compound; symmetry; method; K_0 [GPa]; experimental value
Zn3Pt4Ge3; P2/m; PET-OMAD-S (machine-learned potential); 144; -
B1 germanium carbide; -; LDA; 192; -
sulfur; P3_121; PBE+D3; 14; S (orthorhombic, Fddd): bulk modulus = 7.7 GPa
GeSi5C5Sn; Cm; MACE-MPA-0 (machine-learned potential); 145; -